Computed values

Task: estimate the r²SCAN result for NaZnCl$_{3}$ (sodium zinc chloride) in R-3 (on the lattice of NaMnCl3).
Answer: lowest zone-centre optic mode frequency (negative when imaginary) 64.27 1/cm

Q: What does r²SCAN give for MgZn2Te3 in Pmn21?
A: The lowest zone-centre optic mode frequency (negative when imaginary) is 35.30 1/cm, the Tr(κ$_{L}$)/3 at room temperature is 11.06 W/m-K and the κ$_{l}$,avg (300 K, no isotope scattering) is 11.41 W/m-K.

Task: estimate the GGA-PBEsol result for ZrCu2Ga in Fm-3m (-2.25% uniaxial strain along [111], other dimensions held).
Answer: lowest zone-centre optic mode frequency (negative when imaginary) 143.8 1/cm

Q: What does HSE give for the Mg-Ni-Ga compound MgNi$_{2}$Ga in P4/mmm?
A: The lowest zone-centre optic mode frequency (negative when imaginary) is 155.4 1/cm.

Q: What does r²SCAN give for Lu3NbO7 in Cmcm (on the lattice of La3NbO7)?
A: The lowest zone-centre optic mode frequency (negative when imaginary) is -127.9 1/cm, the mean electronic dielectric constant ε$_{∞}$ is 4.545 and the zero-frequency electronic refractive index (directional average) is 2.132.

Q: What does GGA-PBEsol give for Al$_{2}$B$_{4}$N$_{3}$P$_{3}$ in C222 (+3% uniaxial strain along [100])?
A: The lowest zone-centre optic mode frequency (negative when imaginary) is 169.2 1/cm, the Tr(κ$_{L}$)/3 at room temperature is 22.64 W/m-K and the κ$_{l}$,avg (300 K, no isotope scattering) is 22.80 W/m-K.

Task: estimate the MACE-MPA-0 (machine-learned potential) result for EuSrSb$_{2}$As$_{2}$ in Pm.
Answer: lowest zone-centre optic mode frequency (negative when imaginary) 44.69 1/cm

Q: What does r²SCAN give for the Sr-Mg-Al compound SrMgAl$_{3}$ in I-4m2?
A: The lowest zone-centre optic mode frequency (negative when imaginary) is 118.8 1/cm.

Task: estimate the MACE-MPA-0 (machine-learned potential) result for Pb$_{4}$SnTe$_{5}$ (lead tin telluride) in R-3m (-3% biaxial strain in the (0001) plane).
Answer: lowest zone-centre optic mode frequency (negative when imaginary) 30.37 1/cm

Q: What does PET-OMAD-S (machine-learned potential) give for ZrIrSb (zirconium iridium antimonide) in F-43m?
A: The lowest zone-centre optic mode frequency (negative when imaginary) is 161.7 1/cm.

Task: estimate the GGA-PBEsol result for CdPt$_{5}$P (cadmium platinum phosphide) in P4/mmm.
Answer: lowest zone-centre optic mode frequency (negative when imaginary) 62.03 1/cm

Task: estimate the GGA-PBEsol result for HfZrP$_{2}$S$_{2}$ in Imm2.
Answer: lowest zone-centre optic mode frequency (negative when imaginary) 115.0 1/cm